First-principles data

r2SCAN run on ZrSiTe (zirconium silicon telluride) (P4/nmm, #129) finished: crystallographic density D_x = 5.87 g/cm3, energy relative to the most stable decomposition products = -37 meV per atom, E_coh = 5.11 eV/atom, N(E_F) = 0.23 per eV per atom; vs experiment: density = 6.309 g/cm³ (tetragonal, X-ray density from lattice parameters)
r2SCAN run on Ta5Ga3 (I4/mcm, #140) finished: crystallographic density D_x = 13.94 g/cm3, energy relative to the most stable decomposition products = 14 meV per atom, E_coh = 6.37 eV/atom, N(E_F) = 0.54 per eV per atom
r2SCAN+rVV10 run on TaTe3 (Cmcm, #63) finished: crystallographic density D_x = 8.67 g/cm3, energy relative to the most stable decomposition products = 16 meV per atom, E_coh = 4.24 eV/atom, N(E_F) = 0.43 per eV per atom
r2SCAN run on Tm2Ni2In (Cmmm, #65) finished: crystallographic density D_x = 9.78 g/cm3, energy relative to the most stable decomposition products = -35 meV per atom, N(E_F) = 0.49 per eV per atom
r2SCAN+rVV10 run on La4PbSb2 (I-42d, #122) finished: crystallographic density D_x = 7.22 g/cm3, energy relative to the most stable decomposition products = 6 meV per atom, E_coh = 4.82 eV/atom, N(E_F) = 1.07 per eV per atom
r2SCAN run on Ir5ZnGa4 (P4/mmm, #123) finished: crystallographic density D_x = 15.76 g/cm3, energy relative to the most stable decomposition products = 13 meV per atom, E_coh = 5.28 eV/atom, N(E_F) = 0.15 per eV per atom
r2SCAN run on SrRu2Ge2B (P4/mmm, #123) finished: crystallographic density D_x = 7.46 g/cm3, energy relative to the most stable decomposition products = 44 meV per atom, E_coh = 5.19 eV/atom, N(E_F) = 0.35 per eV per atom
r2SCAN+rVV10 run on frohbergite (iron ditelluride) finished: crystallographic density D_x = 8.23 g/cm3, E_coh = 3.41 eV/atom; vs experiment: density = 8.092 g/cm³ (frohbergite, 298 K, X-ray cell volume), cohesive energy = 3.02 eV per atom (atomization enthalpy at 298 K, from formation enthalpy)